First-principles data

Formula & Space group & Case & Theory & Remark & Result & measured \\
\hline
Sn3S2Se4 & - & sheet & DFT-PBEsol & - & average electron effective mass 0.33 m0 & - \\
RuIr & P-6m2 & - & PET-OMAD-S (machine-learned potential) & - & atomic volume 14 Å³/atom & - \\
BiSbSeTe$_{2}$ & R3m, rhombohedral & - & PBE+D3(BJ) & - & single-crystal elastic constant C44 31.72 GPa; Poisson's ratio (Voigt–Reuss–Hill average) 0.240 & - \\
AlB$_{2}$In$_{3}$N$_{6}$ & P31m, trigonal & - & DFT-PBE & - & crystal density 5.762 g/cc; average distance from each atom to its closest neighbor 1.771 Å; a-axis lattice constant 5.470 Å; unit cell dimension c 5.305 Å; mean interatomic distance between aluminum and its 4 nearest neighbouring atoms 2.028 Å; mean interatomic distance between boron and its 4 nearest neighbouring atoms 1.731 Å & - \\
Sc2AlRu & P4/mmm & - & DFT-PBE & - & calculated E$_{g}$ 0.0 eV & - \\
L21 GeMnNi$_{2}$ & - & (110) facet, 8.2 Å slab & DFT-PBE & - & electronic DOS in a window of about ±0.2 eV centered on the Fermi energy 0.663 states/eV per atom; DOS spin polarization near E$_{F}$ -21.96 %; largest atomic spin magnetic moment 3.736 μB & - \\
rutile vanadium(IV) oxide & P4$_{2}$/mnm, tetragonal & - & DFT-PBEsol & - & E$_{f}$ -2.4 eV/atom & formation enthalpy = -713 kJ/mol (tetragonal) \\
FPSbTl & R3m, rhombohedral & Pb$_{\mathrm{Sb}}$, 1 out of 7 & DFT-PBE & - & a-axis lattice constant 3.923 Å; unit cell dimension c 22.25 Å; average distance from the dopant site to its 3 nearest neighbors 2.862 Å; volumetric strain based on volume per atom -4.330 % & - \\
AuCuSn$_{2}$ & P3m1, trigonal & neutral Cu$_{\mathrm{Sn}}$ (site 4 of 6), 36 atoms per supercell & PBE+D3(BJ) & - & electronic DOS in a window of about ±0.4 eV centered on the Fermi energy 0.355 states/eV per atom & - \\
KAgSb2S4 & C2 & (100) surface, 13.6 Å film & DFT-PBEsol & - & calculated E$_{g}$ 1.2 eV & - \\
rock-salt titanium mononitride & Fm$\bar{3}$m, cubic & (001) facet, 14.9 Å slab & WC & - & work function φ 3.0 eV & TiN (Fm-3m): work function = 3.74 eV (approximate value) \\
MgHgSe2 & R3m & As substituting for Se (next to 1 Hg and 3 Mg), 25% As & DFT-PBEsol & - & calculated energy gap between occupied and unoccupied states 0.000 eV & - \\
Ti2AlC MAX phase & P63/mmc & (11-20) surface, 7.7 Å film & DFT-PBE & - & work function φ 3.2 eV & - \\
thortveitite-type magnesium diarsenate & - & (110) facet, 5.1 Å slab & DFT-PBEsol & - & calculated smallest valence-to-conduction band gap at the same k-point 3.431 eV & - \\
CGe$_{2}$Si$_{3}$ & I$\bar{4}$m2, tetragonal & neutral Si$_{\mathrm{Ge}}$, 30-atom supercell, elemental reference states & PET-MAD-S 1.6 (machine-learned potential) & - & ΔE$_{f}$ -0.4 eV & - \\
Ca$_{2}$P$_{2}$Zn & I4/mmm, tetragonal & Ag$_{\mathrm{Ca}}$, 1 out of 10 & DFT-PBEsol & - & ΔE$_{sub}$ 3.4 eV & - \\
zinc tin nitride (ZnSnN$_{2}$) & P3m1, trigonal & (11$\bar{2}$0) facet, 6.8 Å slab & DFT-PBEsol & - & surface energy γ 1.3 J/m² & - \\
GaBNP & P-6m2 & - & HSE06@PBE & - & calculated largest E$_{g}$ near the Fermi energy 0.636 eV; calculated energy gap between occupied and unoccupied states 0.636 eV & - \\
GaAlSbAs & P3m1 & - & DFT (r2SCAN) & - & calculated E$_{g}$ 0.7 eV & - \\
CNTi$_{2}$ & P$\bar{3}$m1, trigonal & Hf$_{\mathrm{Ti}}$, 5.56% Hf doping & DFT-PBE & - & a-axis lattice constant 3.003 Å; unit cell dimension c 5.167 Å; average distance from the dopant site to its 6 nearest neighbors 2.216 Å; volumetric strain based on volume per atom 1.402 % & - \\
zinc-blende carborundum & - & (110) facet, d$_{slab}$ = 4.6 Å, hydrogen termination & DFT-PBE & - & ionization potential (IP) 5.2 eV & - \\
HfIr$_{3}$ & - & (111) surface slab, film thickness ~9 Å & revPBE & - & electronic DOS in a window of about ±0.2 eV centered on the Fermi energy 1.063 states/eV per atom & - \\
AlBMo & C2/c, monoclinic & - & DFT (r2SCAN) & - & electronic DOS in a window of about ±0.4 eV centered on the Fermi energy 0.211 states/eV per atom & - \\
trirutile-type lithium hexafluorotitanate & - & (001) facet, 18.1 Å slab & hybrid DFT (HSE06) & - & calculated smallest valence-to-conduction band gap at the same k-point 6.713 eV & - \\
galena (lead sulphide) & Fm$\bar{3}$m, cubic & - & DFT-PBEsol & - & a-axis lattice constant 5.901 Å & a = 5.94 Å (300 K) \\
GeNi$_{2}$Si & P2$_{1}$, monoclinic & (001) facet, 4.6 Å slab & PET-OMat-S (machine-learned potential) & - & surface energy γ 0.6 J/m² & - \\
In2Al3As5 & Cm & neutral In vacancy, 30-atom cell, from the pure elements & DFT-PBEsol & - & ΔE$_{f}$ 3.4 eV & - \\
HfO$_{6}$Sr$_{2}$Ti & P4mm, tetragonal & - & DFT-PBEsol & - & E$_{f}$ -3.4 eV/atom & - \\
Cu3FeSb2 & P4mm & - & MACE-MPA-0 (machine-learned potential) & - & atomic volume 16 Å³/atom & - \\
AlBP$_{2}$ & P3m1, trigonal & Si$_{\mathrm{B}}$ (site 3 of 3), 1 out of 9 & DFT (r2SCAN) & doubtful & total spin magnetic moment of the cell 0.488 μB; largest atomic spin magnetic moment 0.039 μB & - \\
lithium indium ditelluride (LiInTe$_{2}$) & P3m1, trigonal & - & PET-OMat-S (machine-learned potential) & without LO-TO splitting & highest optical phonon frequency at Γ 348 1/cm & - \\
C$_{2}$SiTi & P6$_{3}$mc, hexagonal & (11$\bar{2}$0) facet, 6.3 Å slab & PET-OMat-S (machine-learned potential) & - & surface energy γ 1.7 J/m² & - \\